interstitial H near the interface of SiO2 on the polar faces of 4H-SiC (model 3), 1.7 Å into the 4H-SiC from interface 1, the Si face, (0001), of 4H-SiC against SiO2, bonded to 1 C at charge +1, bonded to 3 Si at charge -1 by HSE06 hybrid DFT (remark: one site in one model; a metastable level; this method missed its lab check) -> thermodynamic charge-state transition energy (+1/0) measured from the valence band top of 4H-SiC 2.45 eV, depth of the +1/0 charge transition level below the conduction band edge of 4H-SiC 0.69 eV, thermodynamic transition level ε(+1/0) relative to the valence band maximum of amorphous SiO2 4.95 eV, conduction band minimum of amorphous SiO2 minus the (+1/0) charge transition level 2.52 eV, thermodynamic charge-state transition energy (0/-1) measured from the valence band top of 4H-SiC 1.46 eV, depth of the 0/-1 charge transition level below the conduction band edge of 4H-SiC 1.68 eV